Simulation summary

Calculations on SrCa2I6 in No. 174 with r2SCANh (remark: doubtful: it includes the strain energy of another functional's geometry) yield a SrI2–CaI2 mixing energy (P-62m endmembers as reference) of -1.922 meV/atom.